First-principles data

SCAN predicts that SnSi2O6 (C2) (remark: doubtful) has a hole effective mass (harmonic mean over directions) of 3.021 m_0. GGA-PBEsol predicts that Bi2LiKO6 (R32, #155) (on the lattice of KLiNb2O6) (remark: doubtful) has a hole effective mass (harmonic mean over directions) of 2.541 m_0. GGA-PBE predicts that Cu2CaSrO4 (P4/mmm, #123) (-3% biaxial strain in the (110) plane) has a DOS within ~0.2 eV of EF of 0.177 states/eV per atom. PET-OMat-S (machine-learned potential) gives CoMgO2 (R-3m, #166) a volume of 10 Å^3/atom. r²SCAN gives ScNbN2I2 (P-6m2) (-1.5% uniaxial strain along [0001]) a DOS within ~0.2 eV of EF of 0.566 states/eV per atom. PET-OMAD-S (machine-learned potential) gives Cd4TeSe3 (P-43m, #215) a modulus of rigidity (Hill average) of 14.14 GPa, a modulus of elasticity (Hill average) of 38.58 GPa, a C11 of 58.34 GPa, a C12 of 42.05 GPa, a C44 of 20.45 GPa and a Poisson's ratio νH in the Hill approximation of 0.365. GGA-PBEsol predicts that MnFe7 (Cmmm) (-0.5% biaxial strain in the (010) plane) has a DOS within ~0.2 eV of EF of 1.023 states/eV per atom, an electron spin polarization in an energy window around EF of 45.69 %, a largest atomic spin magnetic moment of 2.132 Bohr magnetons, an energy relative to the unstrained structure of 0.755 meV/atom and a mean in-plane stress (negative in compression) of -2.186 GPa. GGA-PBEsol predicts that SnGe6C (P3m1, #156) (+2% uniaxial strain along [0001]) has a volume of 21 Å^3/atom.